solid Fe(C8H13SeSi)(C5H5) (C8H13SeSi has SMILES C[Si](C)(C)[Se]c1ccc[cH-]1) (molecular crystal in the Pnma structure, primitive cell containing 4 formula units) was studied in rev-vdW-DF2, where its average length of the Fe–C bonds equals 2.035 Å, its closest intermolecular C···H contact equals 2.65 Å, its min. intermol. H-H dist. equals 2.33 Å and its closest intermolecular Si···H contact equals 3.39 Å.